Formula	Symmetry	measured	Functional	Incompressibility [GPa]
lead titanium oxide	#148	PbTiO3 (P4mm): bulk modulus = 81.56 GPa	r2SCAN meta-GGA	33
Sr15HgW8O40	P1	-	r2SCAN meta-GGA	89
Mo2N7Ti6	#123	-	r2SCAN meta-GGA	300
Ag3In2Mn	#6	-	r2SCAN meta-GGA	82